Y₃ZrO₆ (No. 148)
functional: r2SCAN+rVV10
formation energy: -3.73 eV/atom

TiTa₃N₄ (No. 221)
functional: r²SCAN
formation energy: -1.24 eV/atom